Simulation summary

1. PbSe2O6 (P21/c, #14): WC volume 16.4 Å³ per atom